Calculated properties

[PBE+D3(BJ)] Cl2F6I3Sb (P-1): crystallographic density D_x = 3.733 g/cm3, average nearest-neighbor distance = 2.098 Å, lattice constant a = 6.312 Å, b-axis length = 6.333 Å, lattice parameter c = 7.700 Å, mean Cl NN distance = 2.332 Å
[r2SCAN] ordered In0.4Ga0.6P0.4Sb0.6 (Imm2): crystallographic density D_x = 5.266 g/cm3, average nearest-neighbor distance = 2.498 Å, lattice constant a = 4.283 Å, b-axis length = 21.10 Å, lattice parameter c = 6.045 Å, avg. distance from In to its 4 NNs = 2.698 Å